{"compound": "Y2InAlN4", "space_group": "P3m1", "method": "PET-OMat-S (machine-learned potential)", "remark": "without LO-TO splitting", "highest phonon wavenumber at q = 0 (without LO–TO splitting) [cm^-1]": 726}
{"compound": "CoNi3Al4", "space_group": "R3", "method": "LDA", "D(E_F) [states/eV per atom]": 0.680}
{"compound": "AgCu2Al2", "space_group": "R3m", "method": "PBEsol", "cell parameter a [Å]": 2.783, "length of lattice vector c [Å]": 31.46, "mass density [g/cm³]": 6.821, "⟨d_NN⟩ [Å]": 2.594}
{"compound": "Mn2CuSi2", "space_group": "Pmma", "method": "PBE", "calculated lowest unoccupied minus highest occupied band energy on the Brillouin-zone sampling grid (can exceed the band gap, 0 if smaller than 0.1 eV) [eV]": 0.00}